DFT results

Compound, Symmetry, Theory, Result, experimental value
BiLuBa2O6, "R-3, #148", DFT (r2SCAN), calculated density 8.09 g/cm3; energy above the convex hull of competing phases -98 meV per atom; crystal binding energy relative to isolated atoms 5.45 eV/atom, -
Ni7Fe, "Fm-3m, #225", DFT (r2SCAN), calculated density 9.07 g/cm3; energy above the convex hull of competing phases 17 meV per atom; crystal binding energy relative to isolated atoms 4.71 eV/atom; electronic DOS g(EF) 0.85 per eV per atom, -
Co2VAl, Fm-3m, DFT (r2SCAN), calculated density 6.95 g/cm3; energy above the convex hull of competing phases -81 meV per atom; crystal binding energy relative to isolated atoms 4.87 eV/atom; electronic DOS g(EF) 0.28 per eV per atom, -
aluminum tetraoxycarbide, "Cmc21, #36", DFT (r2SCAN), calculated density 2.74 g/cm3; energy above the convex hull of competing phases -2 meV per atom; crystal binding energy relative to isolated atoms 6.21 eV/atom, -
V6SnO12, "I4/m, #87", r²SCAN+U, calculated density 4.76 g/cm3; energy above the convex hull of competing phases 90 meV per atom, -
Al3YN4, "P-43m, #215", DFT (r2SCAN), calculated density 3.85 g/cm3; energy above the convex hull of competing phases 304 meV per atom; crystal binding energy relative to isolated atoms 5.67 eV/atom, -
Bi2OSe2, P4/nmm, r²SCAN+rVV10, calculated density 8.22 g/cm3; energy above the convex hull of competing phases 31 meV per atom; crystal binding energy relative to isolated atoms 3.39 eV/atom, -
RhNaO2, "P63/mmc, #194", r²SCAN+rVV10, calculated density 6.10 g/cm3; energy above the convex hull of competing phases 23 meV per atom; crystal binding energy relative to isolated atoms 4.53 eV/atom, -
ordered Sr0.5Ca0.5O2, "C2/m, #12", DFT (r2SCAN), calculated density 4.09 g/cm3; energy above the convex hull of competing phases 48 meV per atom; crystal binding energy relative to isolated atoms 4.60 eV/atom, -
Nd3Ni2Al5, P4/mbm, r²SCAN+rVV10, calculated density 5.72 g/cm3; energy above the convex hull of competing phases 36 meV per atom; electronic DOS g(EF) 0.20 per eV per atom, -
Tm2Pd2In, P4/mbm, DFT (r2SCAN), calculated density 10.50 g/cm3; energy above the convex hull of competing phases -20 meV per atom; electronic DOS g(EF) 0.46 per eV per atom, -
ZnPdCa, "Pnma, #62", DFT (r2SCAN), calculated density 5.88 g/cm3; energy above the convex hull of competing phases -16 meV per atom; crystal binding energy relative to isolated atoms 3.20 eV/atom; electronic DOS g(EF) 0.35 per eV per atom, -
In5Se6, "C2/m, #12", r²SCAN+rVV10, calculated density 6.29 g/cm3; energy above the convex hull of competing phases 32 meV per atom; crystal binding energy relative to isolated atoms 3.31 eV/atom; electronic DOS g(EF) 0.21 per eV per atom, -
SrLiAsO4, "P61, #169", DFT (r2SCAN), calculated density 4.06 g/cm3; energy above the convex hull of competing phases 12 meV per atom; crystal binding energy relative to isolated atoms 4.86 eV/atom, -
rock-salt strontium oxide, "Fm-3m, #225", DFT (r2SCAN), calculated density 5.01 g/cm3; energy above the convex hull of competing phases -830 meV per atom; crystal binding energy relative to isolated atoms 5.29 eV/atom, "density 4.99 g/cm³ (rock salt, 300 K, X-ray density), cohesive energy 247 kcal/mol (298 K)"
VAcO4, "I41/amd, #141", r²SCAN+U, calculated density 5.79 g/cm3; energy above the convex hull of competing phases -241 meV per atom, -
Sr3InB3O9, "R-3, #148", DFT (r2SCAN), calculated density 4.67 g/cm3; energy above the convex hull of competing phases -17 meV per atom; crystal binding energy relative to isolated atoms 6.11 eV/atom, -
MgCu2SiTeSe3, "Cm, #8", DFT (r2SCAN), calculated density 4.85 g/cm3; energy above the convex hull of competing phases 49 meV per atom; crystal binding energy relative to isolated atoms 3.56 eV/atom, -
Ti6N5, C2/m, DFT (r2SCAN), calculated density 5.23 g/cm3; crystal binding energy relative to isolated atoms 6.59 eV/atom; electronic DOS g(EF) 0.445 per eV per atom, -
PbTl8, "I4/mmm, #139", DFT (r2SCAN), calculated density 11.22 g/cm3; energy above the convex hull of competing phases 9 meV per atom; crystal binding energy relative to isolated atoms 2.16 eV/atom; electronic DOS g(EF) 0.42 per eV per atom, -
magnesium metagermanate ilmenite, -, DFT (r2SCAN), calculated density 4.96 g/cm3; energy above the convex hull of competing phases 9 meV per atom; crystal binding energy relative to isolated atoms 5.16 eV/atom, density 4.97 g/cm³ (ilmenite)
MgLiRbS2, "I-4m2, #119", DFT (r2SCAN), calculated density 2.57 g/cm3; energy above the convex hull of competing phases -28 meV per atom; crystal binding energy relative to isolated atoms 3.56 eV/atom, -
zircon-type praseodymium chromate(V), -, r²SCAN+U, calculated density 4.86 g/cm3; energy above the convex hull of competing phases 1 meV per atom, -
SnIn4Co2Zr4, "P2/m, #10", DFT (r2SCAN), calculated density 7.88 g/cm3; energy above the convex hull of competing phases 22 meV per atom; crystal binding energy relative to isolated atoms 4.51 eV/atom; electronic DOS g(EF) 0.28 per eV per atom, -